Simulation summary

Calculations on MnNi3Te4 [P-43m] with LDA (remark: not the ground state; doubtful: it includes the strain energy of another functional's geometry) yield an energy of formation of -0.02 eV/atom.
With r²SCAN, we obtain for As1 Co1 V1 [Pnma, #62] (remark: doubtful: it includes the strain energy of another functional's geometry) an energy of formation of -0.43 eV/atom.
Calculations on ordered Mg0.5Zn0.5Se [Pna2_1, #33] with r²SCAN+rVV10 yield an energy of formation of -1.12 eV/atom.
Calculations on La5 Sb6 Y1 [C2/m, #12] with OFR2 (remark: doubtful: it includes the strain energy of another functional's geometry) yield an energy of formation of -1.40 eV/atom.
Calculations on Ba3 O9 Ta1 Ti2 [P-3m1, #164] with SevenNet-0 (machine-learned potential) yield an energy of formation of -3.10 eV/atom.
With rev-vdW-DF2, we obtain for Pd5 Se2 Sn1 [I4/mmm, #139] (remark: doubtful: it includes the strain energy of another functional's geometry) an energy of formation of -0.30 eV/atom.
Calculations on Al2 Fe3 Ge1 [P6_3/mmc, #194] with LDA (remark: doubtful: it includes the strain energy of another functional's geometry) yield an energy of formation of -0.19 eV/atom.
With HSE06, we obtain for ordered Cu2ZnSiTe3.5Se0.5 [P1, #1] an energy of formation of -0.33 eV/atom.
With r²SCAN, we obtain for Cu2 S3 Zr1 [C2/m, #12] an energy of formation of -1.05 eV/atom.
With PET-OMat-S (machine-learned potential), we obtain for Al1 Co3 Sc2 [R-3m, #166] an energy of formation of -0.43 eV/atom.
With r²SCAN, we obtain for Ge1 O4 Zn2 [R-3, #148] an energy of formation of -1.74 eV/atom.
With PBEsol, we obtain for Ba2 Pb3 Sn1 Te6 [Cm, #8] an energy of formation of -0.80 eV/atom.
Calculations on KNaLiAu3P2 [R3m] with r²SCAN yield an energy of formation of -0.48 eV/atom.
With HSE06, we obtain for As2 Ba1 Ir1 Ni1 [I-4m2, #119] (remark: doubtful: it includes the strain energy of another functional's geometry) an energy of formation of -0.68 eV/atom.
With PBEsol, we obtain for Ag5Cu3 [R3m] an energy of formation of 0.09 eV/atom.
With PBEsol, we obtain for ordered PbSnSe0.5Te1.5 [R3m, #160] an energy of formation of -0.37 eV/atom.
With r²SCAN, we obtain for Ir1 Zr3 [Pm-3n, #223] an energy of formation of -0.48 eV/atom.
Calculations on Ag4Zn2SnSiO8 [P1] with r²SCAN yield an energy of formation of -1.33 eV/atom.
Calculations on Y3Se2 [R-3c] with HSE06 (remark: doubtful: it includes the strain energy of another functional's geometry) yield an energy of formation of -1.50 eV/atom.
Calculations on ordered AlAs0.4P0.4Sb0.2 [Imm2, #44] with r²SCAN yield an energy of formation of -0.57 eV/atom.
Calculations on Co3 Ni3 Si6 Zr1 [Cmm2, #35] with LAK (remark: doubtful: it includes the strain energy of another functional's geometry) yield an energy of formation of -0.34 eV/atom.
Calculations on Co2 Ni2 Ta3 Zr5 [Cm, #8] with PBEsol yield an energy of formation of -0.26 eV/atom.
Calculations on As1 In6 N1 P4 [R3, #146] with r²SCAN yield an energy of formation of -0.27 eV/atom.
Calculations on ordered In0.5Ga0.5Sb [Pmc2_1, #26] with LDA (remark: doubtful: it includes the strain energy of another functional's geometry) yield an energy of formation of -0.08 eV/atom.